Computed values

| Crystal | Space group | Case | Theory | Remark | Result |
|---|---|---|---|---|---|
| BaF₄Mn | Cmc2₁ | Cr at the Mn position, 1 in every 4 substituted | DFT (PBEsol) | not the ground state | net spin magnetic moment per cell 19 μ_B; largest on-site spin moment 4.301 μ_B |
| GeNa₂S₃ | P2₁/c | As at the S position (5-fold site), 1 in every 12 substituted | DFT (PBEsol) | - | net spin magnetic moment per cell 1 μ_B; largest on-site spin moment 0.361 μ_B |
| FrScSe₂ | P6₃/mmc | Ra at the Fr position, 1 in every 8 substituted | hybrid DFT (HSE06) | doubtful: the k-mesh, or the interpolation on it, may be too coarse | net spin magnetic moment per cell 0.500 μ_B |
| TiAl3-type Pd₃V | - | Ag at the Pd position (site 1 of 2), 1 in every 24 substituted | DFT (r2SCAN) | doubtful | net spin magnetic moment per cell 9.464 μ_B |
| AgAlSnSe4 | I-4 | P substituting for Se, 1 in 20 | DFT (LDA) | - | net spin magnetic moment per cell 1 μ_B; largest on-site spin moment 0.710 μ_B |
| CsFeGaF6 | P312 | neutral O interstitial, 27-atom cell | r²SCAN+rVV10 | - | net spin magnetic moment per cell 14 μ_B; largest on-site spin moment 3.902 μ_B |
| tetragonal O₄TiZn₂ | - | Sn at the Zn position (6-fold site), 1 in every 8 substituted | AK13 | - | net spin magnetic moment per cell 2 μ_B; largest on-site spin moment 0.875 μ_B |
| Mo4SSe2Te5 | Cm | N substituting for Se (site 2 of 2), 1 in 4 | r²SCAN+rVV10 | doubtful | net spin magnetic moment per cell 0.125 μ_B; largest on-site spin moment 0.025 μ_B |
| Cl₃GeK | P1̄ | neutral Cl-site vacancy (2-fold site), 30-atom host supercell | DFT (LDA) | - | net spin magnetic moment per cell 1 μ_B; largest on-site spin moment 0.830 μ_B |
| CdInAlSe4 | I-4 | P substituting for Se, 1 in 20 | r²SCAN+D3(BJ) | - | net spin magnetic moment per cell 1 μ_B; largest on-site spin moment 0.475 μ_B |
| CuCNS | P63mc | Ta substituting for Cu, 1 in 8 | AM05+U | - | net spin magnetic moment per cell 1.997 μ_B |
| Al₅GaP₆ | R3 | Ni at the Al position (site 2 of 3), 1 in every 20 substituted | DFT (PBEsol) | doubtful: the moment doesn't fit the electron count, so bands are partly filled on this k-mesh | net spin magnetic moment per cell 2.5 μ_B; largest on-site spin moment 0.955 μ_B |